Computed values

Q: What does GGA-PBEsol give for TaRuCoNi (space group Pmmm)?
A: The bulk modulus is 266 GPa.

Q: What does MACE-MPA-0 (machine-learned potential) give for MgY (space group Pm-3m) (same cell size and shape as MgLa)?
A: The bulk modulus is 28 GPa.
As measured, unstrained MgY (Pm-3m) has a bulk modulus of 42 GPa (Voigt average from measured stiffnesses).

Task: estimate the GGA-PBEsol result for Mn4C2PSe (space group P-6m2).
Answer: bulk modulus 198 GPa

Task: estimate the PET-OMat-S (machine-learned potential) result for antifluorite Mg2Sn.
Answer: bulk modulus 38 GPa
As measured, it has a bulk modulus of 41.3 GPa (Voigt average from measured stiffnesses).

Task: estimate the r²SCAN result for Lu2ZnSi2 (space group Immm).
Answer: bulk modulus 95 GPa

Task: estimate the PET-OMat-S (machine-learned potential) result for MnOsSi2 (space group P21).
Answer: bulk modulus 186 GPa

Task: estimate the MACE-MPA-0 (machine-learned potential) result for Al4Te3O3 (space group Cm).
Answer: bulk modulus 49 GPa

Task: estimate the EAM (force field) result for Ni2Co7 (space group Immm).
Answer: bulk modulus 178 GPa